Co$_2$SiGe (P2$_1$, no. 4) | SevenNet-0 (machine-learned potential) | volume 12 Å³/atom
ZnCoNb$_2$ (P4/mmm, no. 123) | r2SCAN+rVV10 | energy of formation 0.0 eV/atom